Calculated properties

formula	space group	theory	result	observed
tetragonal Zr₂Ta₃OsSi₂	P4/mmm	PBE	formation energy -0.5 eV/atom	-
tetragonal Ni₂BeAl	P4/mmm	r2SCAN	density 6.20 g/cm³; energy above competing phases 46 meV/atom; cohesive energy 4.70 eV/atom; states at Fermi level 0.47 per eV per atom	-
V3CAs	P63/mmc	a learned potential, which relaxed it where DFT didn't	volume, as a learned potential alone relaxes it 12.35 Å³ per atom; formation energy, as a learned potential alone relaxes it -0.244 eV per atom; energy above rivals, as a learned potential alone relaxes it 331 meV per atom	-
orthorhombic Cs₄Na₂TlP₃	Fmm2	r2SCAN	net magnetic moment 0.0 μB/atom	-
orthorhombic CaReB₄	Cmmm	r2SCAN	bulk modulus 209 GPa	-
trigonal POF₃	P3̄m1	PBE+D3	lattice energy 38.9 kJ/mol	-
orthorhombic Au₄I₃Cl	Pmm2	rev-vdW-DF2	volume 31 Å³/atom	-
trigonal NaScTeSe	P3m1	r2SCAN+rVV10	computed band gap 1.0 eV	-
rhombohedral CuCrSe₂	R3m	HSE06	computed least direct gap 1.72 eV	-
MnWCl7	C2/m	r2SCAN+rVV10	volume 25 Å³/atom	-
monoclinic Ca₃B₂N₄	C2/m	r2SCAN	net magnetic moment 0.0 μB/atom	-
rhombohedral TlLuS₂	R3̄m	HSE06 with spin-orbit coupling	computed band gap 1.6 eV	-
rhombohedral FeZrO₃	R3̄	r2SCAN+rVV10	net magnetic moment 0.8 μB/atom	-
cubic EuRu₄P₁₂	Im3̄	r2SCAN	net magnetic moment 0.4 μB/atom	saturation moment per atom 0.253 μB (filled skutterudite, 5 K, at 5 T, only about 60% of Eu orders, impurity phases suspected)
LiEu3N2	P-3m1	r2SCAN	formation energy -0.9 eV/atom	-
trigonal U₃ZrP₂N₄	P3̄m1	r2SCAN	energy given off in reacting with ice 1.52 eV per molecule	-